First-principles data

1. trigonal GaAlNAs(11-20) in P3m1, film 5.3 angstroms in thickness: MACE-MPA-0 (machine-learned potential) surface formation energy 0.44 J/m^2
2. NiAs-type CrTe(10-10) in P63/mmc, film 7.1 angstroms in thickness: PBE workfunction 4.47 eV
3. layered perovskite KLaTiO4(100), film 7.6 angstroms in thickness: PBEsol E_vac − E_CBM 1.68 eV
4. TiPdSi2 in Pmn21, (100) surface, 7.8 Å film: PET-MAD-S 1.6 (machine-learned potential) surface formation energy 1.41 J/m^2
5. monoclinic BiAsN2F2 in C2/c, atomically thin sheet, 2 ML: LDA E_vac − E_CBM 4.18 eV
6. hexagonal MgS in P63mc, substitutional antimony impurity at the sulfur site (Sb_S) (site 3 of 4), 3.12% Sb substitution: HSE06 (remark: doubtful) total magnetic moment per cell 1 μ_B, maximum local spin moment 0.352 μ_B
7. monoclinic Ni3Te2(010) in P21/m, film 7.5 angstroms in thickness: PBEsol surface formation energy 1.01 J/m^2
8. orthorhombic PdNiGeSi(010) in Pmc21, film 12.1 angstroms in thickness: PET-OMat-S (machine-learned potential) surface formation energy 1.29 J/m^2
9. ZrSi2-type HfGe2(001), film 7.5 angstroms in thickness: PBEsol workfunction 4.23 eV
10. rhombohedral Ge5Si9 in R3m: GFN1-xTB (tight binding) elastic stiffness coefficient c13 44.83 GPa, elastic stiffness coefficient c33 146.9 GPa, elastic stiffness coefficient c44 36.72 GPa, Poisson's ratio (Voigt–Reuss–Hill average) 0.278, Vickers hardness predicted by an empirical model 6.248 GPa
11. MAX-phase Ti2CGe, substitutional vanadium impurity at the titanium site, site fraction 1/16: PBE lattice parameter along the a axis 3.080 Å, c 12.97 Å, average nearest-neighbor distance at the 3-coordinate dopant site 2.063 Å, lattice volume change on a per-atom basis -0.890 %
12. rhombohedral K4ZnPAs(11-20) in R3m, film 11.3 angstroms in thickness: PW91 (remark: doubtful: it includes the strain energy of another functional's geometry) surface formation energy 0.34 J/m^2
13. Al2Ru in Fm-3m, (110) surface, 12.2 Å film: LDA average DOS within approximately ±0.2 eV of the Fermi level 0.430 states/eV per atom
14. tetragonal Si2CGe in P-4m2, substitutional gallium impurity at the silicon site (Ga_Si), 6.25% Ga substitution: revPBE average DOS within approximately ±0.4 eV of the Fermi level 0.158 states/eV per atom
15. trigonal AgPd2AuSn2(10-10) in P-3m1, film 4.0 angstroms in thickness: r2SCAN workfunction 4.48 eV
16. rhombohedral K2Pb3P in R-3m: LDA mean atomic volume 29.5 Å^3/atom
17. α-MoCl3, atomically thin sheet, 2 ML: HSE06@PBE net spin moment 0.25 μ_B/atom
18. orthorhombic LaB4C2 in Amm2, neutral carbon monovacancy (V_C), 28-atom supercell: r2SCAN average DOS within approximately ±0.4 eV of the Fermi level 0.131 states/eV per atom
19. orthorhombic Co3Cu3Sn2 in Pmm2: PBE calculated VBM–CBM gap 0.00 eV
20. cubic TaNbCo4 in F-43m: PBE (remark: doubtful: the average over energy may be far from the value at the Fermi level itself, and can even change the other way) spin polarization around the Fermi energy -6.78 %
21. MgO in Fm-3m, As substituting for O, 1 in 27: SevenNet-l3i5 (machine-learned potential) substitution energy E_sub 9.24 eV
22. HfZr2CN2 in P3m1, neutral Hf-on-Zr antisite (next to 3 C and 3 N), 24-atom cell: r2SCAN average nearest-neighbor outward relaxation at the defect site -0.027 Å, maximum displacement of a host atom from its unrelaxed position 0.036 Å
23. cubic LiF(001) in Fm-3m, film 17.6 angstroms in thickness: PBE E_vac − E_CBM 0.76 eV; vs lab value: LiF (Fm-3m): electron affinity = 1 eV (nanostructure, 15 nm nanocrystalline film on Si(001), not epitaxial, (e)
24. rock-salt BaS(110) in Fm-3m, film 6.8 angstroms in thickness: PBE+D3(BJ) ionization energy 3.45 eV; vs lab value: BaS (cubic, Fm-3m): ionisation energy = 4.9 eV (298 K, photoelectric threshold)
25. rhombohedral Fe4Co(10-11) in R-3m, film 4.2 angstroms in thickness: PBEsol (remark: doubtful) surface formation energy 3.49 J/m^2
26. wurtzite ZnO in P63mc, (10-10) surface, 11.2 Å film: PBEsol surface formation energy 1.00 J/m^2
27. FeAl2O4 spinel, neutral iron monovacancy (V_Fe), vs. pure elements, 28 atoms/cell: PBE (remark: doubtful) ΔEf 0.55 eV
28. trigonal CoPtCu in P3m1: r2SCAN calculated VBM–CBM gap 0.00 eV
29. TiTaSi4 in P21/m, (010) surface, 3.6 Å film: LDA surface formation energy 1.92 J/m^2
30. rhombohedral InAlPAs(11-20) in R3m, film 4.1 angstroms in thickness: PBE ionization energy 5.57 eV
31. SrSn2Pb in P4/mmm: WC maximum phonon frequency at Γ (simulation cell) 142.9 cm-1
32. orthorhombic RuCo2NiSi8 in Pmmm: PBEsol average DOS within approximately ±0.4 eV of the Fermi level 0.335 states/eV per atom